First-principles data

formula & space group & system & theory & remark & magnetic moment [μB per atom] \\
\hline
ordered Cs₁.₅Rb₀.₅IrClBr₅ & Pmm2, orthorhombic & at 2 GPa & HSE06 hybrid DFT & doubtful: the run may have ended in a false, metastable or unconverged electronic or spin state & 0.00 \\